Computed values

When ZrTi3S8 (R-3m) is calculated with DFT-r2SCAN (remark: doubtful: the cell and its end members may not have kept one structure), the energy of mixing from TiS2 and ZrS2 in the Fd-3m structure is 10.57 meV/atom. We ran DFT-PBEsol on ZrTiS4 (Imma, orthorhombic) and found that its energy of mixing from TiS2 and ZrS2 in the Fd-3m structure is 14.00 meV/atom.